Formula & Space group & System & Theory & Remark & log10 of the equilibrium association constant K = [XY]/([X][Y]) in dilute solution at 100 °C (pair and free-solute concentrations per host atom) & log10 of the equilibrium association constant K = [XY]/([X][Y]) in dilute solution at 400 °C (pair and free-solute concentrations per host atom) \\
\hline
orthorhombic NiSi & Pnma, no. 62 & F-O pair (F off-centre on a vacant Si site and O off-centre on a vacant Ni site), MnP-type structure, 96-site supercell & PBEsol on rescaled r²SCAN geometries & not checked against measurements; may include binding to the vacancies beside the guests; the two sharing one site, which wasn't tried, may be lower; the interaction reaches far, so further shells and periodic images may matter; only an order of magnitude, with no vibrational entropy & 13.3 & 7.5 \\